The (001) surface of SnCuNb (No. 62) (t_film = 11.8 Å) was studied in PBEsol, where its calculated Eg equals 0.0 eV.

Within r2SCAN, a neutral vacant Ba site (VBa) in Ga2Mg3Ba (No. 2) (vs. pure elements, 36 atoms/cell) is found to have an energy of formation of 3.3 eV.

Within PBEsol, Zr on the La site (ZrLa) (18-fold site) in Co4LaB (No. 191) (1 out of 6) is found to have an a-axis lattice constant of 5.003 angstrom, a unit-cell edge length c of 6.764 angstrom, an avg. dopant–NN distance (18 neighbors) of 2.822 angstrom and a volumetric strain based on volume per atom of -1.687 %.

Sb on the Cu site (SbCu) (site 1 of 2) in orthorhombic Cu3AsS4 (1 out of 12) was studied in r2SCAN+rVV10 (remark: doubtful: it includes the strain energy of another functional's geometry), where its substitution energy equals 1.9 eV.

Within vdW-DF2, the (001) surface of CrBr2 (P42/mnm) (5.6 Å film) (remark: doubtful: it includes the strain energy of another functional's geometry) is found to have an E_surf of 0.5 J/m2.

Within PET-MAD-S 1.6 (machine-learned potential), SnRbTe2S (No. 2) is found to have a bulk modulus K of 12 GPa.

The (110) surface of CuCa3N2O (No. 123) (t_film = 12.3 Å) was studied in HSE06, where its work function equals 3.4 eV.

Within HSE06, the (110) surface of SnGe2Se2Te (Cmc21) (11.4 Å film) is found to have a calculated Eg of 1.2 eV.

Si on the Ga site (SiGa) in GaPdY2 (No. 123) (1 out of 8) was studied in r2SCAN+SOC, where its density of states N(E) averaged over approximately EF ± 0.4 eV equals 0.528 states/eV per atom.

CuCo3Ru (No. 160) was studied in PBEsol, where its stiffness matrix element C13 equals 120.6 GPa, its stiffness matrix element C33 equals 416.9 GPa, its stiffness matrix element C44 equals 91.67 GPa, its largest atomic spin magnetic moment equals 1.710 μ_B, its VRH Poisson's ratio equals 0.298 and its speed of sound (longitudinal, polycrystalline) equals 6.095 km/s.

Ga2In3P5 (No. 5) was studied in PBEsol, where its V/N equals 23 Å³ per atom.

Within PBEsol, the (010) surface of IrRuO4 (No. 65) (t_film = 12.6 Å) is found to have an E_surf of 1.5 J/m2.

Cd on the Ga site (CdGa) in GaZnAu6Ba2 (No. 166) (1 out of 4) was studied in BEEF-vdW (remark: doubtful: it includes the strain energy of another functional's geometry), where its substitution energy equals 0.9 eV.

The (001) surface of In2MgSr8 (No. 71) (t_film = 16.1 Å) was studied in r2SCAN, where its nearest-neighbor distance averaged over all atoms equals 3.520 angstrom, its distance between the top and bottom atomic planes of the slab equals 14.09 angstrom and its smallest interatomic separation equals 3.310 angstrom.

Within PBEsol+DMFT, BaSr2FeSn2O9 (P-3m1) is found to have a largest screened d-shell local moment in the paramagnetic phase of 3.882 μ_B and a largest instantaneous d-shell magnetic moment of 4.023 μ_B.

Within PBEsol, the (100) surface of Zn2SnCdTe4 (No. 82) (t_film = 9.8 Å) is found to have a calculated direct gap Eg,dir of 0.794 eV.

A (10-10) film of VMoC2 (roughly 10 angstroms thick) was studied in HSE06, where its calculated Eg equals 0.0 eV.

Within PET-OMat-S (machine-learned potential), GaAl3As2Sb2 (Cm) is found to have a formation energy per atom of -0.3 eV/atom.

Within HSE06, the (010) surface of Al2InP3 (No. 9) (t_film = 17.8 Å) is found to have an electron affinity of 4.0 eV.

Within LDA, a neutral Pd vacancy (site 2 of 2) in YPd4Zn8 (C2/m) (26-atom cell) is found to have a density of states N(E) averaged over approximately EF ± 0.4 eV of 0.473 states/eV per atom.

Within r2SCAN, the (100) surface of U2Ir2Sn (P4/mbm) (3.8 Å film) is found to have a density of states N(E) averaged over approximately EF ± 0.2 eV of 1.054 states/eV per atom, a spin polarization ratio near the Fermi energy of 35.14 % and a largest atomic spin magnetic moment of 2.276 μ_B.

The (0001) surface of Cu3YMg3 (No. 176) (t_film = 4.4 Å) was studied in HISS (remark: doubtful: it includes the strain energy of another functional's geometry), where its E_surf equals 1.0 J/m2.

In on the Mg site (InMg) in Co2MgB2 (No. 139) (1 out of 5) was studied in r2SCAN, where its density of states N(E) averaged over approximately EF ± 0.4 eV equals 0.244 states/eV per atom.

Within r2SCAN+D3(BJ)-ATM, the (100) surface of AlPt7Ge2 (No. 139) (t_film = 7.9 Å) is found to have a work function of 5.2 eV.